When the gas-phase dissociative electron attachment e⁻ + HNsBu2 → NsBu2⁻ + H (parent molecule: di-sec-butylamine) is calculated with B2GP-PLYP-D3(BJ)//ωB97X-D3(BJ) (remark: not checked against measurements), the E_th (thermochemical, 0 K) is 3.02 eV.
When the gas-phase dissociative electron attachment e⁻ + Cu(OH)(Me-amd) → Cu(OH) + Me-amd⁻ (Me-amd: N,N'-dimethylacetamidinato) is calculated with r2SCAN-D4//ωB97X-D3(BJ) (remark: not checked against measurements), the E_th (thermochemical, 0 K) is 1.39 eV.
When dissociative ionization of gaseous SiFCl2I into SiFClI + Cl⁺ + 2 e⁻ by electron impact is calculated with r2SCAN-D4//ωB97X-D3(BJ) (remark: not checked against measurements), the E_th (thermochemical, 0 K) is 17.56 eV.
We ran CCSD(T)//ωB97X-D3(BJ) on the SiHCl2⁺ + H + 2e⁻ channel in electron ionization of gaseous SiH2Cl2 (remark: not checked against measurements) and found that its E_th (thermochemical, 0 K) is 11.69 eV.
We ran PBE0-D3(BJ)//ωB97X-D3(BJ) on the gas-phase dissociative electron attachment e⁻ + SbH2(SiMe3) → SbH2 + SiMe3⁻ (remark: not checked against measurements) and found that its E_th (thermochemical, 0 K) is 1.87 eV.
We ran B2GP-PLYP-D3(BJ)//ωB97X-D3(BJ) on the gas-phase dissociative electron attachment e⁻ + SiH2(OSiMe3) → SiH2⁻ + OSiMe3 (remark: not checked against measurements) and found that its E_th (thermochemical, 0 K) is 3.62 eV.
When the reaction AlCl3(CO)(g) + e⁻ → AlCl3⁻(g) + CO⁺(g) + e⁻ is calculated with CCSD(T)//ωB97X-D3(BJ) (remark: not checked against measurements), the E_th (thermochemical, 0 K) is 13.14 eV.
When the gas-phase ion-pair formation e⁻ + MoOCl(NEt2) → MoOCl⁻ + NEt2⁺ (rearranged) + e⁻ is calculated with PBE0-D3(BJ)//ωB97X-D3(BJ) (remark: not checked against measurements; a ground state's spin is unsure), the E_th (thermochemical, 0 K) is 7.18 eV.
When the gas-phase dissociative ionization e⁻ + Co(CO)(NO)(SMe2) → Co(CO)(SMe2)⁺ + NO + 2 e⁻ is calculated with PBE0-D3(BJ)//ωB97X-D3(BJ) (remark: not checked against measurements), the E_th (thermochemical, 0 K) is 7.68 eV.
We ran ωB97M-V//ωB97X-D3(BJ) on the gas-phase ion-pair formation e⁻ + C2F5CH=CH2 → CF3CF2CHCH⁺ (rearranged) + H⁻ + e⁻ (parent molecule: 3,3,4,4,4-pentafluoro-1-butene) (remark: not checked against measurements) and found that its E_th (thermochemical, 0 K) is 12.34 eV.
When the gas-phase dissociative ionization e⁻ + Mn(MeCp)(CO) → Mn(CO) + MeCp⁺ + 2 e⁻ is calculated with ωB97M-V//ωB97X-D3(BJ) (remark: not checked against measurements; a ground state's spin is unsure; a ligand is only loosely held, with no true bond), the E_th (thermochemical, 0 K) is 10.74 eV.
When the gas-phase dissociative electron attachment e⁻ + CdF → Cd + F⁻ is calculated with PBE0-D3(BJ)//ωB97X-D3(BJ) (remark: not checked against measurements), the E_th (thermochemical, 0 K) is -0.71 eV.
We ran ωB97M-V//ωB97X-D3(BJ) on electron-impact dissociative attachment of SiOClBr gas forming SiOCl and Br⁻ (remark: not checked against measurements) and found that its E_th (thermochemical, 0 K) is 0.32 eV.
When the gas-phase dissociative ionization e⁻ + In(MeCp) → In + MeCp⁺ + 2 e⁻ is calculated with PBE0-D3(BJ)//ωB97X-D3(BJ) (remark: not checked against measurements; a ground state's spin is unsure), the E_th (thermochemical, 0 K) is 10.90 eV.
When the gas-phase ion-pair formation e⁻ + SeH(OMe) → Se(OMe)⁺ + H⁻ + e⁻ is calculated with B2GP-PLYP-D3(BJ)//ωB97X-D3(BJ) (remark: not checked against measurements), the E_th (thermochemical, 0 K) is 10.99 eV.
We ran CCSD(T)//ωB97X-D3(BJ) on dissociative ionization of gaseous MoSF2 into MoSF + F⁺ + 2 e⁻ by electron impact (remark: not checked against measurements; some of this molecule's thresholds have a large triples correction) and found that its E_th (thermochemical, 0 K) is 22.61 eV.